Computed values

## carborundum (P6_3mc), glide on (0001) with slip vector 1/3[1-100], 6H glide set, stretched 3% along the plane normal, with the work term of the constant normal stress included
r²SCAN results
remark: not checked against measurements
unstable stacking-fault energy, relaxed only along the normal: 2923 mJ/m²
fractional slip displacement at the energy maximum, relaxed only along the plane normal: 0.5
peak restoring shear stress from the GSFE curve, normal-only relaxation: 52.52 GPa
GSFE at full slip (normal relaxation only): 2.1 mJ/m²

## theta-Al2O3 (C2/m), W migration by the interstitial mechanism, path: the lowest for long-range travel along one line, charge +2
HSE06 results
remark: a rival form or path lies close; not checked against measurements
migration volume (positive if pressure raises the barrier): -2.4 Å^3

## Σ13 (320)[001] symmetric tilt grain boundary in diamond-cubic Ge
PBEsol results
remark: not checked against measurements
W_sep: 1.68 J m-2

## gas-phase dissociation Ru(CO)4(NCMe) → Ru(CO)4 + MeCN, NCMe: acetonitrile
r²SCAN-D4//ωB97X-D3(BJ) results
remark: not checked against measurements
BDE(0 K): 0.94 eV

## amorphous InGaZnO4 (cooled at 270 K/ps), In atom (bonded to 5 O at 2.09 to 2.19 Å), defect-free, quenched sample 5
r²SCAN with semicore states results
remark: such values missed their lab check, which had only other elements; a learned potential made the glass; the sign means little, as η is near 1
quadrupole coupling constant C_Q of ¹¹⁵In: -214 MHz

## trisilylamine adsorbed on bare Si0.5Ge0.5(100), with buckled dimers (p(2×2)), molecularly adsorbed at 0.82 per nm²
r²SCAN+rVV10 results
remark: one random arrangement of the alloy; at best metastable, as a reacted form is lower in r2SCAN+rVV10
adsorbate net charge from Bader analysis: -0.14 e
vacuum-level change caused by the adsorbate: -0.85 eV

## elementary step NHN* + * → NH* + N* on Ru(10-11)
r²SCAN+rVV10//rev-vdW-DF2 results
remark: the same calculation in rev-vdW-DF2 missed its lab check
forward barrier Ea,fwd, referenced to the adsorbed reactant: 0.53 eV

## one Sn atom on free-standing monolayer h-BN with a divacancy, where it lands, in a periodic sheet of 70 atoms
r²SCAN+rVV10 results
top filled electronic level, measured from the vacuum level on the side where the atom sits: -5.56 eV
lowest unoccupied molecular orbital (LUMO) energy with respect to the vacuum on the atom's side of the sheet: -2.52 eV

## interstitial oxygen in amorphous indium zinc oxide (In:Zn = 2:1), averaged over sites, EF = CBM, ½O2 reference
r²SCAN results
remark: a learned potential made the glass; not checked against measurements, and a related check on crystals missed
formation energy in charge state 0: 0.61 eV
formation energy in charge state -2: -0.27 eV

## adsorbed SiCl2 on silicon-terminated MoSi2(10-11) (hexagonal polymorph)
RPBE//rev-vdW-DF2 results
remark: the same calculation in rev-vdW-DF2 missed its lab check; some starts fell apart, so it may be short-lived
adsorption energy E_ads (negative = bound): -1.62 eV
formation energy w.r.t. HCl(g) + SiH4(g) + H2(g): -1.70 eV

## Al2O3 film on (0001)-oriented 4H-SiC, C dangling bond (backed by three Si) (charge -1; 0.9 Å into the 4H-SiC from the interface at the C face (000-1) of 4H-SiC; nearest its centre are C at 0.0 Å, Si at 1.8 Å and Si at 1.8 Å) in a stack
PBEsol on HSE06 geometries results
remark: atoms' shifts narrowly missed their lab check; one small model of the interface
initial-state shift in the 1s binding energy of one carbon atom caused by the defect centered 0.0 Å away: -0.90 eV
initial-state Si 2p core-level shift (CLS) in binding energy due to the defect for a single atom at 1.8 Å from its centre (lower in value of 2 inequivalent sites there): -0.73 eV
defect-induced Si 2p XPS binding energy shift in the initial-state approximation for the one atom of the higher-valued of 2 types located 1.8 Å from the center of the defect: -0.45 eV
initial-state shift in the 2p binding energy of one silicon atom caused by the defect centered 1.9 Å away: -0.40 eV
initial-state shift in the 2p binding energy of one aluminum atom caused by the defect centered 2.3 Å away: -0.64 eV
initial-state shift in the 1s binding energy of one carbon atom caused by the defect centered 2.9 Å away: -0.71 eV

## Cu2O(100) with 5.6 bridging OH per nm² (a model of copper's native oxide), bis(ethylcyclopentadienyl)ruthenium adsorbed on a full inhibitor layer of acetic acid (bound by AcOH + OH* → C2H3O2* + H2O; 5.6 per nm²), less one molecule per cell,, 1.43 nm² cell
transition-state theory on rev-vdW-DF2//r²SCAN+rVV10 results
remark: not checked against measurements; with estimated vibrations
log10 k_des (k_des in s⁻¹) for desorption of the intact molecule at 150 °C: 12.4

## Y5Ni2Bi (I4/mcm), r2SCAN structure
PBEsol results
ρ₀λ product along a (constant mean free path approximation): 27.6 ×10⁻¹⁶ Ω m²
product of bulk resistivity and electron mean free path for current along c, with constant mean free path: 25.1 ×10⁻¹⁶ Ω m²
ρλ product (constant mean free path, from the direction-averaged conductivity): 26.7 ×10⁻¹⁶ Ω m²

## gaseous B(SiCl3)Cl2, name: dichloro(trichlorosilyl)borane
ωB97X-D3(BJ) results
B–Si separation: 2.008 Å
r(B-Cl) (center to ligand): 1.735 Å
chlorine–boron–chlorine angle: 121 degrees
smallest ∠(Cl–B–Si): 118 degrees
maximum Cl-B-Si angle: 121 degrees

## breakup of surface-bound CCHC into adsorbed CHC and a C adatom on the (111) face of rhodium already carrying 13.9 oxygen atoms per square nanometer, supercell area of 1.01 nm²
rev-vdW-DF2 results
remark: this method missed its lab check on clean surfaces' barriers; an adsorbed atom has sunk below the surface; the saddle has no imaginary mode on a rigid slab; the surface itself rearranges; the layer rearranges into a higher form than its reference, and a lower one may exist; the barrier may be too low, as DFT didn't follow the whole path
reverse activation barrier from the separately adsorbed products: 2.35 eV

## Pca2_1 HfO2 (100) slab in vacuum (6 cation layers), polar axis ∥ c, double-sided HCl adsorption at 2 per 25 Å² per face
r²SCAN+rVV10 results
remark: not checked against measurements; sensitive to the arrangement of H; the k-mesh can miss a band edge
mean ionization potential (IP) of the top and bottom surfaces: 7.92 eV
EA (average of both surfaces): 3.84 eV
theoretical energy gap (counting any surface states): 4.08 eV

## NiAl (Pm-3m), Cl migration by the interstitial mechanism, under 1 bar each of HCl and H2, as if the solution stayed dilute and no compound formed
RPBE + harmonic transition-state theory on rescaled r²SCAN geometries and vibrations results
remark: not checked against measurements; the small cell strains the interstitial, raising its energy; the small cell strains the saddle, raising its energy
base-10 logarithm of the permeability in atoms per meter per second at 100 °C: -72.6
base-10 logarithm of the permeability in atoms per meter per second at 400 °C: -32.5
base-10 logarithm of the permeability in atoms per meter per second at 800 °C: -13.8

## interstitial hydrogen in amorphous gallium zinc oxide (Ga:Zn = 1:1), N = 162 atoms, sample 4
DD-PBE0 + transition-state theory with r²SCAN prefactors results
remark: a learned potential made the glass; the activation energy is too high, to judge by measurements
log10 of the effective defect diffusivity in cm²/s at 100 °C, Fermi level at the conduction band minimum, including trapping at charge -1: -27.4
log10 of the effective defect diffusivity in cm²/s at 200 °C, Fermi level at the conduction band minimum, including trapping at charge -1: -21.8
log10 of the effective defect diffusivity in cm²/s at 300 °C, Fermi level at the conduction band minimum, including trapping at charge -1: -18.2
log10 of the effective defect diffusivity in cm²/s at 400 °C, Fermi level at the conduction band minimum, including trapping at charge -1: -15.7

## polar orthorhombic (Pca21) Hf0.5Zr0.5O2 with Ga on 6.25% of the cation sites, Sc on 6.25% of the cation sites and compensating vacancies on 3.12% of the O sites, stress-free, one quasi-random Hf14Zr14Ga2Sc2O62 cell, single domain, axis 1 the long one and 3 along the polarization as counted from fluorite
HSE06 results
remark: not checked against measurements; the polar phase is strongly distorted; a more distorted form of the stress-free polar phase is lower
elastic tensor component C44: 74 GPa
elastic tensor component C55: 55 GPa
elastic tensor component C66: 92 GPa

## coherently strained Rh film on bare ZrN(100)
r²SCAN+rVV10 results
remark: this method missed its lab check on wetting
energy per atom to add ML 1, referenced to strain-free bulk metal (negative if wetting): 0.82 eV
layer 2 addition energy per atom, relative to the equilibrium bulk metal: 0.49 eV
layer 3 addition energy per atom, relative to the equilibrium bulk metal: -0.26 eV
first-monolayer wetting energy per unit area relative to the bulk metal (negative = wetting): 1.25 J m-2
cohesive energy per atom of the first monolayer on the substrate, including film–substrate bonding, vs. free atoms (positive = bound): 4.97 eV

## elemental silicon, complex formed by substitutional Zn and substitutional Zn, charge 0, spin 1, about D3d symmetry, nucleus: Si with 4 Si at 2.36 Å, 2.36 Å from the atom with the most spin, mean of 6 alike
PBEsol on HSE06 geometries results
remark: the ground state is unsure; probably depends on the cell's size
N↑ − N↓ in the atom's Voronoi cell: 0.011 electrons

## cerium-doped tetragonal-phase ZrO2 (P42/nmc), doping level 6.25% of cation sites, fully relaxed, single Zr30Ce2O64 SQS
r²SCAN+rVV10 results
remark: this method missed its lab check
orientationally averaged static dielectric constant, clamped cell: 47.3
smallest principal component of the clamped static dielectric tensor: 19.5
second-largest principal static permittivity at constant strain: 60.2
highest principal static k value at fixed strain: 62.1

## an adlayer of atomic Ni on Ni/Si-terminated NiSi(111), 1.16 nm² cell
RPBE//rev-vdW-DF2 results
remark: not checked against measurements; the surface itself rearranges; at best metastable in rev-vdW-DF2; lies above a mixture of thinner and denser layers in rev-vdW-DF2; may be far too high, as forms that rebuild the surface were set aside
mean formation energy per adsorbate under Ni-rich conditions (μ_Ni of the bulk solid) at 15.5 nm⁻²: -0.07 eV

## Ti in place of one N atom in the top plane of the N-terminated ε-TaN(10-11) surface, relaxed Ti position: off-site
r²SCAN+rVV10 on rescaled rev-vdW-DF2 geometries results
remark: the same calculation in rev-vdW-DF2 missed its lab check on pure metals; magnetic, but relaxed without spin; reference state: metastable, as a structure with a displaced host atom lies over 1 eV lower
energy of segregation from the corresponding site 4.8 Å deep to this site (negative if favorable): -6.09 eV